Computed values

anatase TiO2 with 2 In for Ti and 1 O vacancy in 8 formula units, lowest arrangement found, stress-free, space group P1, the ideal anatase cell's axes a ≤ b by DFT (LDA) (remark: the same calculation in r2SCAN+rVV10 missed its lab check; the anatase cell is probably only metastable; the anatase cell may be better seen as another phase, as it has trigonal-prismatic sites; the anatase cell is partly reconstructed) -> soft TO mode frequency for E ∥ a 306 cm⁻¹, soft-mode dielectric strength normalised to the sum over all polar phonons (E ∥ b) 0.15
perovskite BaTiO3:Mg,Nb (1 Mg_Ti + 2 Nb_Ti per 8 f.u.), lowest arrangement found, stress-free, space group Cm, pseudocubic axes a ≤ b ≤ c by r2SCAN+rVV10 (remark: this method missed its lab check; the cell is polar, so this may be a frozen ferroelectric's response) -> soft TO mode frequency for E ∥ a 96 cm⁻¹, soft-mode frequency ω_s in the b direction 136 cm⁻¹, soft phonon frequency for polarization along c 136 cm⁻¹, a-axis soft-mode contribution normalized to the a-axis ionic dielectric constant 0.72, soft-mode dielectric strength normalised to the sum over all polar phonons (E ∥ b) 0.13, relative weight of the soft mode in the phonon part of the permittivity (E ∥ c) 0.13
perovskite CaTiO3 with 1 Ga for Ti and 1 Ta for Ti in 8 formula units, lowest arrangement found, stress-free, space group P1, pseudocubic axes a ≤ b ≤ c by DFT-PBEsol (remark: the same calculation in r2SCAN+rVV10 missed its lab check; the cell is polar, so this may be a frozen ferroelectric's response) -> soft TO mode frequency for E ∥ a 49 cm⁻¹, soft-mode frequency ω_s in the b direction 49 cm⁻¹, soft phonon frequency for polarization along c 112 cm⁻¹, a-axis soft-mode contribution normalized to the a-axis ionic dielectric constant 0.39, soft-mode dielectric strength normalised to the sum over all polar phonons (E ∥ b) 0.50, relative weight of the soft mode in the phonon part of the permittivity (E ∥ c) 0.13
perovskite CaTiO3 with 1 Na for Ca and 1 Nb for Ti in 8 formula units, one quasi-random cell, stress-free, space group P1, pseudocubic axes a ≤ b ≤ c by DFT-PBEsol (remark: the same calculation in r2SCAN+rVV10 missed its lab check; the perovskite cell's tilts and polarity may come from its cation order; the cell is polar, so this may be a frozen ferroelectric's response) -> soft TO mode frequency for E ∥ a 67 cm⁻¹, soft-mode frequency ω_s in the b direction 59 cm⁻¹, soft phonon frequency for polarization along c 101 cm⁻¹, a-axis soft-mode contribution normalized to the a-axis ionic dielectric constant 0.13, soft-mode dielectric strength normalised to the sum over all polar phonons (E ∥ b) 0.74, relative weight of the soft mode in the phonon part of the permittivity (E ∥ c) 0.10